Computed values

a shorted capacitor of polar (Pca21) Hf0.5Zr0.5O2 (001) between Ta-ended TaN(111) electrodes, 8 cation planes thick, ordered alloy, rock-salt TaN strained to fit the film, abrupt single-domain model, polarization counted from cubic fluorite, with 1 O removed for each outermost cation at its top interface, polarized away from the top interface, planes counted from the interface that the polarization points away from by r2SCAN+rVV10 (remark: not checked against measurements) → average cation charge from Bader analysis in cation layer 7 2.66 e, average cation charge from Bader analysis in cation layer 8 2.17 e
Mo/o-Hf₀.₅Zr₀.₅O₂/Mo stack in short circuit ((001)-oriented Pca2_1 film, (110)-oriented metal), 8 cation planes thick, ordered alloy, bcc Mo strained to fit the film, abrupt single-domain model, polarization counted from cubic fluorite, with Sr in place of all the outermost cations and 1 O removed for each outermost cation at its top interface, polarized away from the top interface, planes counted from the interface that the polarization points away from by r2SCAN+rVV10 (remark: not checked against measurements) → average cation charge from Bader analysis in cation layer 7 2.66 e, average cation charge from Bader analysis in cation layer 8 2.29 e